First-principles data

Mg4AgAu5 (P4/mmm) by r2SCAN meta-GGA => G 28.0 GPa, modulus of elasticity 76.7 GPa, negative ratio of transverse to axial strain 0.37, crystallographic density Dx 11.3 g/cc, bulk modulus of elasticity 97.4 GPa, AU 5.2
ErRuGa3 (Pm-3m) by r2SCAN meta-GGA => G 66.1 GPa, modulus of elasticity 168 GPa, negative ratio of transverse to axial strain 0.28, crystallographic density Dx 9.31 g/cc, bulk modulus of elasticity 125 GPa, AU 0.56
C18H20Ag2N4O6S2 (P-1) by r²SCAN+rVV10 => G 6.9 GPa, modulus of elasticity 18.0 GPa, negative ratio of transverse to axial strain 0.31, crystallographic density Dx 2.18 g/cc, bulk modulus of elasticity 13.9 GPa, AU 5.1
Mg6NiIn2 (P-62m) by r2SCAN meta-GGA => G 24.6 GPa, modulus of elasticity 63.3 GPa, negative ratio of transverse to axial strain 0.29, crystallographic density Dx 3.89 g/cc, bulk modulus of elasticity 48.6 GPa, AU 0.34
Y3Pd4 (R-3) by r2SCAN meta-GGA => G 26.0 GPa, modulus of elasticity 71.8 GPa, negative ratio of transverse to axial strain 0.38, crystallographic density Dx 7.98 g/cc, bulk modulus of elasticity 99.3 GPa, AU 0.39
MnTi2S4 (C2/m) by r2SCAN meta-GGA => G 47.0 GPa, modulus of elasticity 115 GPa, negative ratio of transverse to axial strain 0.23, crystallographic density Dx 3.73 g/cc, bulk modulus of elasticity 69.7 GPa, AU 0.22
MnV5O12 (C2) by r²SCAN+U => G 33.3 GPa, modulus of elasticity 85.2 GPa, negative ratio of transverse to axial strain 0.28, crystallographic density Dx 3.38 g/cc, bulk modulus of elasticity 63.9 GPa, AU 0.41
Zr3Ni4Ge4 (Immm) by r2SCAN meta-GGA => G 96.5 GPa, modulus of elasticity 243 GPa, negative ratio of transverse to axial strain 0.26, crystallographic density Dx 8.06 g/cc, bulk modulus of elasticity 166 GPa, AU 0.09
SrNiRh (Imma) by r2SCAN meta-GGA => G 41.7 GPa, modulus of elasticity 109 GPa, negative ratio of transverse to axial strain 0.31, crystallographic density Dx 7.76 g/cc, bulk modulus of elasticity 97.5 GPa, AU 0.11
Y2ScRhAl3Si2 (Amm2) by r2SCAN meta-GGA => G 80.2 GPa, modulus of elasticity 193 GPa, negative ratio of transverse to axial strain 0.20, crystallographic density Dx 4.61 g/cc, bulk modulus of elasticity 108 GPa, AU 0.27
Ba6N3HBr2 (P-3m1) by r²SCAN+rVV10 => G 20.3 GPa, modulus of elasticity 52.3 GPa, negative ratio of transverse to axial strain 0.29, crystallographic density Dx 5.26 g/cc, bulk modulus of elasticity 41.1 GPa, AU 0.71
Zr6As2O (C2/m) by r2SCAN meta-GGA => G 67.2 GPa, modulus of elasticity 174 GPa, negative ratio of transverse to axial strain 0.29, crystallographic density Dx 7.11 g/cc, bulk modulus of elasticity 141 GPa, AU 0.38
Sr2MnZrSe5 (Cmc21) by r²SCAN+rVV10 => G 23.8 GPa, modulus of elasticity 60.3 GPa, negative ratio of transverse to axial strain 0.27, crystallographic density Dx 5.10 g/cc, bulk modulus of elasticity 42.0 GPa, AU 0.47
V3C2 (Cmcm) by r2SCAN meta-GGA => G 173 GPa, modulus of elasticity 432 GPa, negative ratio of transverse to axial strain 0.25, crystallographic density Dx 6.06 g/cc, bulk modulus of elasticity 287 GPa, AU 0.04
LuIr3B2 (P6/mmm) by r2SCAN meta-GGA => G 135 GPa, modulus of elasticity 348 GPa, negative ratio of transverse to axial strain 0.29, crystallographic density Dx 16.3 g/cc, bulk modulus of elasticity 270 GPa, AU 0.36
ZrTi2Te4 (C2/m) by r²SCAN+rVV10 => G 37.8 GPa, modulus of elasticity 92.3 GPa, negative ratio of transverse to axial strain 0.22, crystallographic density Dx 6.43 g/cc, bulk modulus of elasticity 55.0 GPa, AU 0.38